| Crystal | Space group | Case | Theory | E_strain [meV per atom] | Mean biaxial stress (tension positive) [GPa] |
|---|---|---|---|---|---|
| trigonal TiSiC2 | P3m1 | biaxial ε∥ = +2%, (0001) plane | MACE-MPA-0+D3(BJ) (machine-learned potential) | 10.98 | 7.237 |